Formula	Symmetry	Case	experimental value	Functional	Result
Pd3CuGa	Cmmm	(010) surface	-	r2SCAN meta-GGA	E_vac − EF 4.7 eV
RbScW2O8	P-3m1	-	-	r2SCAN meta-GGA	density ρ 4.67 g/cm^3; decomposition energy ΔEd (compound minus competing phases) 9 meV per atom; cohesive energy 6.29 eV per atom
Fe₆Sn₂₃ intermetallic	Fm3̄m, No. 225	-	-	r2SCAN meta-GGA	largest atom-resolved magnetic moment 2.50 Bohr magnetons; saturation magnetisation μ_0M_s 0.00 T; magnitude of the spin polarisation of the Fermi-level density of states 0.00 %; E(lowest non-FM order) − E(FM) -49 meV per magnetic atom
Tl2HgSiSe4	I-42m	-	-	r2SCAN, harmonic	lowest zone-centre optical mode frequency calculated with r2SCAN (negative if imaginary) 21 1/cm; r2SCAN maximum zone-center phonon frequency without the nonanalytic correction 395 1/cm; softest cell-doubling zone-boundary phonon in r2SCAN (imaginary frequencies given as negative) -12 1/cm; r²SCAN minimum phonon frequency (negative if imaginary, otherwise set to 0) -12 1/cm; r²SCAN maximum phonon frequency ω_max 416 1/cm
half-Heusler CePtBi	-	-	-	r2SCAN meta-GGA	largest atom-resolved magnetic moment 0.93 Bohr magnetons; saturation magnetisation μ_0M_s 0.00 T; E(lowest non-FM order) − E(FM) -1 meV per magnetic atom
CaHg(CO₃)₂	R3̄, No. 148	-	-	r2SCAN meta-GGA	magnetic moment 0.0 μ_B/atom
Ti₃SiC₂	P6₃/mmc, No. 194	-	density 4.52 g/cm³ (theoretical density from lattice parameters)	DFT (PBEsol)	density ρ 4.61 g/cm^3; decomposition energy ΔEd (compound minus competing phases) -24 meV per atom; DOS at the Fermi level 0.35 per eV per atom
lanthanum bismuth telluride LaBi₃Te₆	R3m, No. 160	-	-	r2SCAN+rVV10	bulk modulus B 29 GPa